Compound, Space group, System, Theory, Remark, Result
vanadium carbide, "Fm-3m, no. 225", "interstitial B (B(i)) diffusion, exposed to B2H6 and H2 at 1 bar each, extrapolated from infinite dilution, ignoring compound formation", r²SCAN+rVV10 + harmonic transition-state theory on rescaled r²SCAN geometries and vibrations, "not checked against measurements; run without spin, though r2SCAN would give the crystal moments", log10 permeability in atoms/(m·s) at 100 °C -25.6; log10 permeability in atoms/(m·s) at 400 °C -1.8; log10 permeability in atoms/(m·s) at 800 °C 9.3
titanium nitride, "Fm-3m, no. 225", "interstitial P (P(i)) diffusion, resting configuration: P substitutes for N and expels it, in P2 gas at 1 bar, ideal dilute solution without compound formation", RPBE + harmonic transition-state theory on rescaled r²SCAN geometries and vibrations, "not checked against measurements; the small cell strains the interstitial, raising its energy; the small cell strains the saddle, raising its energy; a lower path may have been missed", log10 permeability in atoms/(m·s) at 100 °C -101.1; log10 permeability in atoms/(m·s) at 400 °C -48.0; log10 permeability in atoms/(m·s) at 800 °C -23.4
molybdenum mononitride, "Pnma, no. 62", "interstitial B (B(i)) diffusion, parallel to [001], the direction of highest diffusivity, in 1 bar B2H6 + 1 bar H2, treated as a dilute solid solution with no compound phases, at equilibrium B replaces one N and pushes it off its site", r²SCAN + harmonic transition-state theory, "not checked against measurements; the defect's cell may have distorted, which slightly raises its energy", log10 permeability in atoms/(m·s) at 100 °C -33.5; log10 permeability in atoms/(m·s) at 400 °C -6.1; log10 permeability in atoms/(m·s) at 800 °C 6.7
cobalt, "P63/mmc, no. 194", "interstitial S (S(i)) diffusion, ferromagnetic, along the fastest direction, lying in the (001) plane, at 1 bar S2, assuming a dilute solution with no compound formation", RPBE + harmonic transition-state theory, not checked against measurements, log10 permeability in atoms/(m·s) at 100 °C -16.2; log10 permeability in atoms/(m·s) at 400 °C -0.9; log10 permeability in atoms/(m·s) at 800 °C 6.3
Ni2Al3, "P-3m1, no. 164", "interstitial P (P(i)) diffusion, ground state P_Al with the Al atom pushed out, fast direction lying in (001), p(P2) = 1 bar, infinite dilution, compound formation suppressed", r²SCAN + harmonic transition-state theory, "not checked against measurements; one saddle of the network is mostly a move of host atoms, with an assumed prefactor", log10 permeability in atoms/(m·s) at 100 °C 5.0; log10 permeability in atoms/(m·s) at 400 °C 10.8; log10 permeability in atoms/(m·s) at 800 °C 13.5
Ru2Al3, "I4/mmm, no. 139", "interstitial P (P(i)) diffusion, fastest diffusion direction, in the (001) plane, p(PH3) = p(H2) = 1 bar, assuming a dilute solution and no compound formation", r²SCAN+rVV10 + harmonic transition-state theory on rescaled r²SCAN geometries and vibrations, not checked against measurements, log10 permeability in atoms/(m·s) at 100 °C -26.9; log10 permeability in atoms/(m·s) at 400 °C -4.9; log10 permeability in atoms/(m·s) at 800 °C 5.5
Mo3Si, Pm-3n, "P migration by the interstitial mechanism, under 1 bar each of PH3 and H2, as if the solution stayed dilute and no compound formed", r²SCAN + harmonic transition-state theory, not checked against measurements, log10 permeability in atoms/(m·s) at 100 °C -51.5; log10 permeability in atoms/(m·s) at 400 °C -18.3; log10 permeability in atoms/(m·s) at 800 °C -2.8
vanadium nitride, "P-6m2, no. 187", "interstitial F (F(i)) diffusion, F displacing N from its site, fast direction (near-isotropic), HF and H2 each at 1 bar, dilute, no compound formed", RPBE + harmonic transition-state theory on rescaled r²SCAN geometries and vibrations, not checked against measurements; a lower path may have been missed, log10 permeability in atoms/(m·s) at 100 °C -99.8; log10 permeability in atoms/(m·s) at 400 °C -47.4; log10 permeability in atoms/(m·s) at 800 °C -23.0
WSi2, I4/mmm, "H migration by the interstitial mechanism, no tunneling, in the fastest direction, within the (001) plane, under 1 bar of H2, as if the solution stayed dilute and no compound formed", r²SCAN+rVV10 + harmonic transition-state theory on rescaled r²SCAN geometries and vibrations, not checked against measurements, log10 permeability in atoms/(m·s) at 100 °C -5.0; log10 permeability in atoms/(m·s) at 400 °C 5.9; log10 permeability in atoms/(m·s) at 800 °C 10.9
iridium oxide, "P42/mnm, no. 136", "interstitial I (I(i)) diffusion, parallel to [001], where diffusion is fastest, HI and H2 partial pressures of 1 bar each, dilute-solution approximation, ignoring compound formation", RPBE + harmonic transition-state theory on rescaled r²SCAN geometries and vibrations, "not checked against measurements; the small cell strains the interstitial, raising its energy; in at least one functional the barrier is too small to resolve; reaching this path from the most stable site may cost more", log10 permeability in atoms/(m·s) at 100 °C -104.8; log10 permeability in atoms/(m·s) at 400 °C -50.9; log10 permeability in atoms/(m·s) at 800 °C -25.8
Pt, Fm-3m, "He migration by the interstitial mechanism, under 1 bar of He, as if the solution stayed dilute and no compound formed", RPBE + harmonic transition-state theory on rescaled r²SCAN geometries and vibrations, "not checked against measurements; run without spin, though r2SCAN would give the crystal moments; in at least one functional the barrier is too small to resolve; rough, as the barrier is comparable to kT", log10 permeability in atoms/(m·s) at 100 °C -51.7; log10 permeability in atoms/(m·s) at 400 °C -21.3; log10 permeability in atoms/(m·s) at 800 °C -7.2
WN, Pm-3m, "F migration by the interstitial mechanism, at rest F takes a site of N and pushes that atom out, under 1 bar of F2, as if the solution stayed dilute and no compound formed", PBEsol + harmonic transition-state theory on rescaled r²SCAN geometries and vibrations, "not checked against measurements; the lowest interstitial has a host atom off its site, which may take a high barrier to reach; in the undisturbed crystal it would dissolve less, bind to vacancies much more strongly and perhaps move faster; a lower path may have been missed; reaching this path from the most stable site may cost more; beyond the dilute limit, so only a formal value", log10 permeability in atoms/(m·s) at 100 °C -31.7; log10 permeability in atoms/(m·s) at 400 °C -9.4; log10 permeability in atoms/(m·s) at 800 °C 1.0
V2N, P-31m, "B migration by the interstitial mechanism, in the fastest direction, within the (001) plane, under 1 bar each of B2H6 and H2, as if the solution stayed dilute and no compound formed", r²SCAN + harmonic transition-state theory, "not checked against measurements; the lowest interstitial has a host atom off its site, which may take a high barrier to reach; in the undisturbed crystal it would dissolve less, bind to vacancies more strongly and perhaps move faster; one saddle of the network is mostly a move of host atoms, with an assumed prefactor", log10 permeability in atoms/(m·s) at 100 °C -12.7
tantalum hemicarbide, "P-3m1, no. 164", "interstitial B (B(i)) diffusion, fastest diffusion direction, in the (001) plane, p(B2H6) = p(H2) = 1 bar, assuming a dilute solution and no compound formation", r²SCAN+rVV10 + harmonic transition-state theory on rescaled r²SCAN geometries and vibrations, "not checked against measurements; one saddle of the network is mostly a move of host atoms, with an assumed prefactor; a lower path may have been missed; beyond the dilute limit, so only a formal value", log10 permeability in atoms/(m·s) at 100 °C -24.8; log10 permeability in atoms/(m·s) at 400 °C -1.3; log10 permeability in atoms/(m·s) at 800 °C 9.7
tantalum nitride, "P-62m, no. 189", "interstitial I (I(i)) diffusion, parallel to [001], the direction of highest diffusivity, in 1 bar HI + 1 bar H2, treated as a dilute solid solution with no compound phases, at equilibrium I replaces one N and pushes it off its site", r²SCAN + harmonic transition-state theory, "not checked against measurements; the small cell strains the interstitial, raising its energy; the small cell strains the saddle, raising its energy; one saddle of the network is mostly a move of host atoms, with an assumed prefactor; a lower path may have been missed", log10 permeability in atoms/(m·s) at 100 °C -212.3; log10 permeability in atoms/(m·s) at 400 °C -110.5; log10 permeability in atoms/(m·s) at 800 °C -63.2
MoP, P-6m2, "O migration by the interstitial mechanism, in the fastest direction, nearly isotropic, under 1 bar of O2, as if the solution stayed dilute and no compound formed", PBEsol + harmonic transition-state theory on rescaled r²SCAN geometries and vibrations, not checked against measurements, log10 permeability in atoms/(m·s) at 100 °C -16.6; log10 permeability in atoms/(m·s) at 400 °C -1.1; log10 permeability in atoms/(m·s) at 800 °C 6.2
Ti2AlC, "P63/mmc, no. 194", "interstitial Cl (Cl(i)) diffusion, fastest diffusion direction, in the (001) plane, p(HCl) = p(H2) = 1 bar, assuming a dilute solution and no compound formation", r²SCAN+rVV10 + harmonic transition-state theory on rescaled r²SCAN geometries and vibrations, "not checked against measurements; one saddle of the network is mostly a move of host atoms, with an assumed prefactor; a lower path may have been missed", log10 permeability in atoms/(m·s) at 100 °C -18.4; log10 permeability in atoms/(m·s) at 400 °C -2.4; log10 permeability in atoms/(m·s) at 800 °C 5.2
tantalum disilicide, "P6222, no. 180", "interstitial H (H(i)) diffusion, tunneling neglected, along the fastest direction [001], p(H2) = 1 bar, assuming a dilute solution and no compound formation", r²SCAN+rVV10 + harmonic transition-state theory on rescaled r²SCAN geometries and vibrations, not checked against measurements, log10 permeability in atoms/(m·s) at 100 °C -0.7; log10 permeability in atoms/(m·s) at 400 °C 8.2; log10 permeability in atoms/(m·s) at 800 °C 12.5
Ti2CN, "I41/amd, no. 141", "interstitial O (O(i)) diffusion, kick-out configuration with O in place of N at the energy minimum, transport along the fastest axis [001], 1 bar O2 atmosphere, hypothetical dilute solution with no compound forming", r²SCAN + harmonic transition-state theory, "not checked against measurements; the lowest interstitial has a host atom off its site, which may take a high barrier to reach; in the undisturbed crystal it would dissolve less, bind to vacancies much more strongly and perhaps move faster; reaching this path from the most stable site may cost more", log10 permeability in atoms/(m·s) at 100 °C -16.9; log10 permeability in atoms/(m·s) at 400 °C -1.6; log10 permeability in atoms/(m·s) at 800 °C 5.5
tantalum, "Im-3m, no. 229", "interstitial S (S(i)) diffusion, S2 pressure of 1 bar, dilute limit assumed, compound phases excluded", PBEsol + harmonic transition-state theory on rescaled r²SCAN geometries and vibrations, "not checked against measurements; beyond the dilute limit, so only a formal value", log10 permeability in atoms/(m·s) at 100 °C 13.5; log10 permeability in atoms/(m·s) at 400 °C 15.1; log10 permeability in atoms/(m·s) at 800 °C 16.0
TiAlN2, "I41/amd, no. 141", "interstitial Br (Br(i)) diffusion, Br replacing N at rest, the N atom expelled, fastest in-plane direction of (001), 1 bar HBr + 1 bar H2, ideal dilute solution, no compound phase", r²SCAN+rVV10 + harmonic transition-state theory on rescaled r²SCAN geometries and vibrations, "not checked against measurements; the small cell strains the interstitial, raising its energy; the small cell strains the saddle, raising its energy; one saddle of the network is mostly a move of host atoms, with an assumed prefactor; a lower path may have been missed", log10 permeability in atoms/(m·s) at 100 °C -181.2; log10 permeability in atoms/(m·s) at 400 °C -93.3; log10 permeability in atoms/(m·s) at 800 °C -52.5
tantalum diboride, "P6/mmm, no. 191", "interstitial O (O(i)) diffusion, fastest diffusion direction, in the (001) plane, p(H2O) = p(H2) = 1 bar, assuming a dilute solution and no compound formation", r²SCAN + harmonic transition-state theory, "not checked against measurements; the real crystal is probably full of vacancies, unlike this ideal one; a lower path may have been missed", log10 permeability in atoms/(m·s) at 100 °C -44.0; log10 permeability in atoms/(m·s) at 400 °C -15.5; log10 permeability in atoms/(m·s) at 800 °C -2.2
vanadium aluminum carbide, "P63/mmc, no. 194", "interstitial N (N(i)) diffusion, fastest diffusion direction, in the (001) plane, p(NH3) = p(H2) = 1 bar, assuming a dilute solution and no compound formation", r²SCAN+rVV10 + harmonic transition-state theory on rescaled r²SCAN geometries and vibrations, "not checked against measurements; one saddle of the network is mostly a move of host atoms, with an assumed prefactor; beyond the dilute limit, so only a formal value", log10 permeability in atoms/(m·s) at 100 °C -1.0; log10 permeability in atoms/(m·s) at 400 °C 9.9; log10 permeability in atoms/(m·s) at 800 °C 15.2
rhodium silicide, "Pnma, no. 62", "interstitial Ar (Ar(i)) diffusion, at rest Ar takes a site of Si and pushes that atom out, fastest direction [010], 1 bar Ar, dilute limit, no compound formation", r²SCAN+rVV10 + harmonic transition-state theory on rescaled r²SCAN geometries and vibrations, "not checked against measurements; the small cell strains the interstitial, raising its energy; the small cell strains the saddle, raising its energy; one saddle of the network is mostly a move of host atoms, with an assumed prefactor; a lower path may have been missed", log10 permeability in atoms/(m·s) at 100 °C -130.0; log10 permeability in atoms/(m·s) at 400 °C -65.4; log10 permeability in atoms/(m·s) at 800 °C -35.4
zirconium, "P63/mmc, no. 194", "interstitial B (B(i)) diffusion, fastest diffusion direction, in the (001) plane, p(B2H6) = p(H2) = 1 bar, assuming a dilute solution and no compound formation", r²SCAN + harmonic transition-state theory, "this method missed its lab check on diffusivities; beyond the dilute limit, so only a formal value", log10 permeability in atoms/(m·s) at 100 °C 17.1; log10 permeability in atoms/(m·s) at 400 °C 22.1; log10 permeability in atoms/(m·s) at 800 °C 24.5
IrAl, Pm-3m, "Br migration by the interstitial mechanism, under 1 bar of Br2, as if the solution stayed dilute and no compound formed", PBEsol + harmonic transition-state theory on rescaled r²SCAN geometries and vibrations, "not checked against measurements; the real crystal is probably full of vacancies, unlike this ideal one; the small cell strains the interstitial, raising its energy; the small cell strains the saddle, raising its energy", log10 permeability in atoms/(m·s) at 100 °C -133.7; log10 permeability in atoms/(m·s) at 400 °C -66.4; log10 permeability in atoms/(m·s) at 800 °C -35.2
vanadium disilicide, "P6222, no. 180", "interstitial B (B(i)) diffusion, parallel to [001], where diffusion is fastest, B2H6 and H2 partial pressures of 1 bar each, dilute-solution approximation, ignoring compound formation", RPBE + harmonic transition-state theory on rescaled r²SCAN geometries and vibrations, not checked against measurements; reaching this path from the most stable site may cost more, log10 permeability in atoms/(m·s) at 100 °C -18.6; log10 permeability in atoms/(m·s) at 400 °C 2.0
trinickel silicide, "Pm-3m, no. 221", "interstitial Ar (Ar(i)) diffusion, resting configuration: Ar substitutes for Si and expels it, in Ar gas at 1 bar, ideal dilute solution without compound formation", PBEsol + harmonic transition-state theory on rescaled r²SCAN geometries and vibrations, "not checked against measurements; the lowest interstitial has a host atom off its site, which may take a high barrier to reach; in the undisturbed crystal it would dissolve less, bind to vacancies more strongly and perhaps move faster; the small cell strains the interstitial, raising its energy; the small cell strains the saddle, raising its energy; reaching this path from the most stable site may cost more", log10 permeability in atoms/(m·s) at 100 °C -147.2; log10 permeability in atoms/(m·s) at 400 °C -74.7; log10 permeability in atoms/(m·s) at 800 °C -41.1
Nb4N3, I4/mmm, "F migration by the interstitial mechanism, at rest F takes a site of N and pushes that atom out, in the fastest direction, nearly isotropic, under 1 bar of F2, as if the solution stayed dilute and no compound formed", RPBE + harmonic transition-state theory on rescaled r²SCAN geometries and vibrations, "not checked against measurements; the lowest interstitial has a host atom off its site, which may take a high barrier to reach; beyond the dilute limit, so only a formal value", log10 permeability in atoms/(m·s) at 100 °C -12.8; log10 permeability in atoms/(m·s) at 400 °C 1.1; log10 permeability in atoms/(m·s) at 800 °C 7.6
palladium, "Fm-3m, no. 225", "interstitial F (F(i)) diffusion, exposed to HF and H2 at 1 bar each, extrapolated from infinite dilution, ignoring compound formation", r²SCAN + harmonic transition-state theory, "not checked against measurements; run without spin, though r2SCAN would give the crystal moments", log10 permeability in atoms/(m·s) at 100 °C -35.2; log10 permeability in atoms/(m·s) at 400 °C -11.3; log10 permeability in atoms/(m·s) at 800 °C -0.1
Ti3SiC2, P63/mmc, "O migration by the interstitial mechanism, at rest O takes a site of C and pushes that atom out, in the fastest direction, within the (001) plane, under 1 bar each of H2O and H2, as if the solution stayed dilute and no compound formed", r²SCAN + harmonic transition-state theory, "not checked against measurements; the lowest interstitial has a host atom off its site, which may take a high barrier to reach; reaching this path from the most stable site may cost more; beyond the dilute limit, so only a formal value", log10 permeability in atoms/(m·s) at 100 °C 10.1; log10 permeability in atoms/(m·s) at 400 °C 14.7; log10 permeability in atoms/(m·s) at 800 °C 17.0
cobalt aluminide, "Pm-3m, no. 221", "interstitial Ar (Ar(i)) diffusion, Ar partial pressure 1 bar, ideal dilute solution model, compounds not considered", RPBE + harmonic transition-state theory on rescaled r²SCAN geometries and vibrations, "not checked against measurements; run without spin, though r2SCAN would give the crystal moments; the small cell strains the interstitial, raising its energy; the small cell strains the saddle, raising its energy", log10 permeability in atoms/(m·s) at 100 °C -167.0; log10 permeability in atoms/(m·s) at 400 °C -85.7; log10 permeability in atoms/(m·s) at 800 °C -48.0